Calculated properties

When the (11-20) surface of wurtzite (P63mc) ZnO (Δμ(H2O) of -1.5 eV w.r.t. an isolated water molecule at 0 K, minimum-energy termination located) is calculated with r2SCAN+rVV10 (remark: not checked against measurements), the excess surface energy is 1.35 J/m² and the θ_H2O is 0 H2O per nm².
We ran r2SCAN+rVV10 on (011) slab of antipolar orthorhombic Hf0.5Zr0.5O2 (space group 61, Pbca) (long axis a, with water at a chemical potential of -1.5 eV from a free molecule's energy at 0 K, lowest termination found) (remark: this method missed its lab check) and found that its excess surface energy is 1.68 J/m².
When the (100) surface of rutile (P42/mnm) GeO2 (Δμ(H2O) of -1.0 eV w.r.t. an isolated water molecule at 0 K, minimum-energy termination located) is calculated with r2SCAN+rVV10 (remark: this method missed its lab check), the excess surface energy is 1.17 J/m².
We ran r2SCAN+rVV10 on the (01-11) surface of hexagonal (P-3m1) La2O3 (Δμ(H2O) of -1.5 eV w.r.t. an isolated water molecule at 0 K, minimum-energy termination located) (remark: this method missed its lab check) and found that its excess surface energy is 0.87 J/m².